Calculated properties

Li3N (P6/mmm, No. 191), +0.5% biaxial strain in the (0001) plane
functional: PET-OMAD-S+D3(BJ) (machine-learned potential)
remark: without LO-TO splitting
highest optical phonon frequency at Γ: 765 cm⁻¹